Calculated properties

hybrid DFT (HSE06) run on tetragonal ordered CdS0.8Se0.2 (I-4), neutral S vacancy defect, 30-atom supercell, referenced to the pure elements (remark: doubtful: it includes the strain energy of another functional's geometry) finished: E_f = 2.92 eV
DFT (r2SCAN) run on orthorhombic SrIrSiGe2 (Fmm2) finished: a = 6.279 Å, lattice parameter b = 6.296 Å, c-axis length = 9.924 Å, ρ = 7.673 g/cm^3, average distance from each atom to its closest neighbor = 2.574 Å, average Ge nearest-neighbor distance = 2.486 Å
AM05 run on tetragonal Na2LiPSe4 (I-4), (100) face, 10.7 Å thick film finished: IP = 5.25 eV
hybrid DFT (HSE06) run on tetragonal Zr2RuGa8 (P4/mmm), neutral antisite Ru on the Zr sublattice, 44-atom supercell, referenced to the pure elements (remark: doubtful: it includes the strain energy of another functional's geometry) finished: E_f = 2.73 eV